Simulation summary

| Crystal | Symmetry | Case | Method | Remark | Result |
|---|---|---|---|---|---|
| Ti$_{3}$W$_{3}$Si$_{4}$ | Amm2 | - | SCAN | - | density of states within about 0.2 eV of the Fermi energy 0.594 states/eV per atom |
| Pb3Hg2SeTe4 | R-3m | - | r²SCAN | - | ρ$_{calc}$ 8.620 g/cc; average nearest-neighbor distance ⟨d$_{NN}$⟩ 3.100 Å; cell length a 4.466 Å; cell parameter along the c axis 53.95 Å; mean distance d$_{avg}$ of the 6 nearest atoms from the Hg site 3.084 Å |
| LaAlBr$_{6}$ | Fm-3m | - | HSE06 | - | ρ$_{calc}$ 3.383 g/cc; average nearest-neighbor distance ⟨d$_{NN}$⟩ 2.549 Å; cell length a 10.82 Å; average distance from the Br site to its first coordination shell 2.497 Å |
| ordered ZrS0.5Se0.5Te | P3m1 | - | r2SCAN+D3(BJ) | - | density of states within about 0.4 eV of the Fermi energy 0.251 states/eV per atom |
| Ta$_{3}$W$_{2}$Ni | P4/mmm | - | SevenNet-l3i5 (machine-learned potential) | - | volume per atom 16.3 Å^3/atom |
| NiSe$_{6}$I$_{2}$ | P-1 | - | rVV10 | doubtful: the gap is so narrow that the bands may be inverted | m$_{h}$* (harmonic average over directions) 1.292 m_e |
| wolframite-type scandium tantalate | P2/c | biaxial ε$_{∥}$ = -0.75%, (010) plane | HSE06 | - | volume per atom 11.5 Å^3/atom |
| TiAu$_{2}$Cu | P4/mmm | - | r²SCAN | - | net spin moment 0.21 Bohr magnetons per atom |
| CsZnBiF$_{6}$ | P312 | -1.5% biaxial strain parallel to (10-10), zero out-of-plane strain | r2SCANh | - | theoretical lowest direct bandgap 6.048 eV |
| Rh$_{3}$Al | P4/mbm | in the Pd$_{3}$Al lattice | r²SCAN | - | electron-phonon resistivity at 300 K 22.6 micro-ohm cm |
| MoNi$_{3}$ | Pm-3n | - | GGA-PBEsol | without LO-TO splitting | ω$_{max}$(Γ) 414 1/cm |
| Mg4ZnCdSe6 | P1 | - | PBEsol+D3 | doubtful: it includes the strain energy of another functional's geometry | excess enthalpy over a mechanical mixture of Cc Mg$_{2}$CdSe$_{3}$ and Cc Mg$_{2}$ZnSe$_{3}$ 2.214 meV atom⁻¹ |